First-principles data

Formula, Symmetry, System, Functional, Remark, Vertical emission energy if radiative (electron capture at charge +1) [eV]
monoclinic hafnium(IV) oxide, P2₁/c, "nearest-neighbor N_O–Hᵢ pair, on the O site with 3 Hf neighbours at a mean 2.08 Å, net spin 1 μB at charge +1 and 0 μB at charge 0", r²SCAN, one charge is never the lowest (negative U); such energies were too low in their lab check, 2.81